[r²SCAN+U and HSE06] BaYCuCoO5 (P4mm) (remark: signs depend on the cell's orientation): piezoelectric strain coefficient (d15) = 2.9 pC/N, piezoelectric strain coefficient (d31) = -2.1 pC/N, piezoelectric strain coefficient (d33) = 18.0 pC/N
[r2SCAN] ZnBeSe2 (Pna21) (remark: signs depend on the cell's orientation): piezoelectric strain coefficient (d15) = 0.0 pC/N, piezoelectric strain coefficient (d24) = -0.4 pC/N, piezoelectric strain coefficient (d31) = -0.1 pC/N, piezoelectric strain coefficient (d32) = -0.2 pC/N, piezoelectric strain coefficient (d33) = 0.9 pC/N
[r²SCAN+rVV10 and r²SCAN] SbP5 (Cm) (remark: signs depend on the cell's orientation): piezoelectric strain coefficient (d31) = 2.9 pC/N, piezoelectric strain coefficient (d32) = -0.1 pC/N, piezoelectric strain coefficient (d33) = -12.1 pC/N, piezoelectric strain coefficient (d35) = 0.5 pC/N
[r2SCAN] PbB2O3F2 (P31m) (remark: signs depend on the cell's orientation): piezoelectric strain coefficient (d11) = 0.3 pC/N, piezoelectric strain coefficient (d15) = 18.6 pC/N, piezoelectric strain coefficient (d31) = 3.7 pC/N, piezoelectric strain coefficient (d33) = 15.5 pC/N
[PBEsol+U] VMo3Se8 (P-6m2) (remark: signs depend on the cell's orientation): piezoelectric strain coefficient (d22) = 1.4 pC/N
[r2SCAN] Li2VO2(PO4) (Pna21) (remark: signs depend on the cell's orientation): piezoelectric strain coefficient (d15) = 1.5 pC/N, piezoelectric strain coefficient (d24) = 10.6 pC/N, piezoelectric strain coefficient (d31) = 1.1 pC/N, piezoelectric strain coefficient (d32) = 2.0 pC/N, piezoelectric strain coefficient (d33) = -0.5 pC/N
[r2SCAN] Zn4B6O12S (I-43m) (remark: signs depend on the cell's orientation): piezoelectric strain coefficient (d14) = -0.7 pC/N
[r2SCAN] La3CuSnS7 (P63) (remark: signs depend on the cell's orientation): piezoelectric strain coefficient (d14) = 0.7 pC/N, piezoelectric strain coefficient (d15) = 4.0 pC/N, piezoelectric strain coefficient (d31) = 24.4 pC/N, piezoelectric strain coefficient (d33) = -64.3 pC/N
[r²SCAN+rVV10 and r²SCAN] CdBeTe2 (P-4m2) (remark: signs depend on the cell's orientation): piezoelectric strain coefficient (d15) = -0.5 pC/N, piezoelectric strain coefficient (d31) = 0.1 pC/N
[r²SCAN+rVV10 and r²SCAN] Mg2HgTe3 (Cc) (remark: signs depend on the cell's orientation): piezoelectric strain coefficient (d11) = 2.8 pC/N, piezoelectric strain coefficient (d12) = -2.5 pC/N, piezoelectric strain coefficient (d13) = -0.2 pC/N, piezoelectric strain coefficient (d15) = 4.5 pC/N, piezoelectric strain coefficient (d24) = 5.6 pC/N, piezoelectric strain coefficient (d26) = -4.5 pC/N
[r²SCAN+rVV10 and r²SCAN] La3InS6 (Cmc21) (remark: signs depend on the cell's orientation): piezoelectric strain coefficient (d15) = 4.5 pC/N, piezoelectric strain coefficient (d24) = 2.2 pC/N, piezoelectric strain coefficient (d31) = 0.1 pC/N, piezoelectric strain coefficient (d32) = -1.1 pC/N, piezoelectric strain coefficient (d33) = 0.7 pC/N
[r²SCAN and HSE06] beta-manganese monosulfide (remark: signs depend on the cell's orientation): piezoelectric strain coefficient (d14) = 5.4 pC/N
[r2SCAN] YScCF2 (P3m1) (remark: signs depend on the cell's orientation): piezoelectric strain coefficient (d15) = 1.1 pC/N, piezoelectric strain coefficient (d22) = -6.4 pC/N, piezoelectric strain coefficient (d31) = -0.2 pC/N, piezoelectric strain coefficient (d33) = -2.4 pC/N
[r2SCAN] orthorhombic Naples yellow (Ima2) (remark: signs depend on the cell's orientation): piezoelectric strain coefficient (d15) = 3.8 pC/N, piezoelectric strain coefficient (d24) = 3.8 pC/N, piezoelectric strain coefficient (d31) = 0.9 pC/N, piezoelectric strain coefficient (d32) = 1.6 pC/N, piezoelectric strain coefficient (d33) = -0.4 pC/N
[r2SCAN] Ge2ON2 (Imm2) (remark: signs depend on the cell's orientation): piezoelectric strain coefficient (d15) = 2.0 pC/N, piezoelectric strain coefficient (d24) = 7.6 pC/N, piezoelectric strain coefficient (d31) = -0.2 pC/N, piezoelectric strain coefficient (d32) = 1.3 pC/N, piezoelectric strain coefficient (d33) = -1.0 pC/N
[r2SCAN] MoCr2Si6 (C222) (remark: signs depend on the cell's orientation): piezoelectric strain coefficient (d14) = -3.9 pC/N, piezoelectric strain coefficient (d25) = 0.7 pC/N, piezoelectric strain coefficient (d36) = -0.9 pC/N
[r2SCAN] Ba2Si3O8 (P21) (remark: signs depend on the cell's orientation): piezoelectric strain coefficient (d34) = -0.8 pC/N, piezoelectric strain coefficient (d36) = 0.0 pC/N
[r2SCAN] ErAl3(BO3)4 (R32) (remark: signs depend on the cell's orientation): piezoelectric strain coefficient (d11) = 5.3 pC/N, piezoelectric strain coefficient (d14) = -7.9 pC/N
[r²SCAN+rVV10 and r²SCAN] CuGa5Te8 (C2) (remark: signs depend on the cell's orientation): piezoelectric strain coefficient (d34) = 0.6 pC/N, piezoelectric strain coefficient (d36) = 1.1 pC/N
[r²SCAN+rVV10 and r²SCAN] ZnGa2TeSe3 (P1) (remark: signs depend on the cell's orientation): piezoelectric strain coefficient (d11) = 0.9 pC/N, piezoelectric strain coefficient (d12) = -0.2 pC/N, piezoelectric strain coefficient (d13) = -0.4 pC/N, piezoelectric strain coefficient (d14) = -1.6 pC/N, piezoelectric strain coefficient (d15) = -1.5 pC/N, piezoelectric strain coefficient (d16) = 0.4 pC/N
[r2SCAN] Nd2WO6 (neodymium oxytungstate) (P212121) (remark: signs depend on the cell's orientation): piezoelectric strain coefficient (d14) = 0.5 pC/N, piezoelectric strain coefficient (d25) = 11.2 pC/N, piezoelectric strain coefficient (d36) = -2.4 pC/N
[r²SCAN+rVV10 and r²SCAN] Cd3Te2Se (Cc) (remark: signs depend on the cell's orientation): piezoelectric strain coefficient (d31) = 1.9 pC/N, piezoelectric strain coefficient (d32) = 1.8 pC/N, piezoelectric strain coefficient (d33) = -3.7 pC/N, piezoelectric strain coefficient (d35) = 0.1 pC/N
[r²SCAN+rVV10 and r²SCAN] CuGaTeSe (I212121) (remark: signs depend on the cell's orientation): piezoelectric strain coefficient (d14) = -1.2 pC/N, piezoelectric strain coefficient (d25) = -1.9 pC/N, piezoelectric strain coefficient (d36) = -1.9 pC/N
[r2SCAN] CaAlSiH (P3m1) (remark: signs depend on the cell's orientation): piezoelectric strain coefficient (d15) = -6.6 pC/N, piezoelectric strain coefficient (d22) = 4.4 pC/N, piezoelectric strain coefficient (d31) = 1.9 pC/N, piezoelectric strain coefficient (d33) = -16.3 pC/N
[r2SCAN] Er3CuSnS7 (P63) (remark: signs depend on the cell's orientation): piezoelectric strain coefficient (d14) = 3.2 pC/N, piezoelectric strain coefficient (d15) = 6.1 pC/N, piezoelectric strain coefficient (d31) = 4.0 pC/N, piezoelectric strain coefficient (d33) = -12.6 pC/N
[r2SCAN] SrAg2SiS4 (I222) (remark: signs depend on the cell's orientation): piezoelectric strain coefficient (d14) = -7.1 pC/N, piezoelectric strain coefficient (d25) = -0.5 pC/N, piezoelectric strain coefficient (d36) = -5.6 pC/N
[r2SCAN] Ca2ScAlS5 (Cmc21) (remark: signs depend on the cell's orientation): piezoelectric strain coefficient (d15) = 8.0 pC/N, piezoelectric strain coefficient (d24) = 6.1 pC/N, piezoelectric strain coefficient (d31) = 1.3 pC/N, piezoelectric strain coefficient (d32) = -8.1 pC/N, piezoelectric strain coefficient (d33) = 19.6 pC/N
[r²SCAN+U and HSE06] MnFe(PO4)2 (Pmn21) (remark: signs depend on the cell's orientation): piezoelectric strain coefficient (d15) = 1.0 pC/N, piezoelectric strain coefficient (d24) = 0.4 pC/N, piezoelectric strain coefficient (d31) = 4.9 pC/N, piezoelectric strain coefficient (d32) = 3.7 pC/N, piezoelectric strain coefficient (d33) = 2.6 pC/N
[r2SCAN] K2ThF6 (P-62m) (remark: signs depend on the cell's orientation): piezoelectric strain coefficient (d11) = 7.0 pC/N
[r2SCAN] CuGe2P3 (Cc) (remark: signs depend on the cell's orientation): piezoelectric strain coefficient (d11) = 0.5 pC/N, piezoelectric strain coefficient (d12) = -0.8 pC/N, piezoelectric strain coefficient (d13) = -0.1 pC/N, piezoelectric strain coefficient (d15) = 2.1 pC/N, piezoelectric strain coefficient (d24) = 2.0 pC/N, piezoelectric strain coefficient (d26) = -1.7 pC/N
[r²SCAN+U and HSE06] Na2MnSiO4 (sodium manganese silicate) (Pc) (remark: signs depend on the cell's orientation): piezoelectric strain coefficient (d11) = -13.1 pC/N, piezoelectric strain coefficient (d12) = 2.4 pC/N, piezoelectric strain coefficient (d13) = 9.4 pC/N, piezoelectric strain coefficient (d15) = 0.3 pC/N, piezoelectric strain coefficient (d24) = 0.0 pC/N, piezoelectric strain coefficient (d26) = 12.7 pC/N
[r2SCAN] K3BiO3 (I-43m) (remark: signs depend on the cell's orientation): piezoelectric strain coefficient (d14) = -0.8 pC/N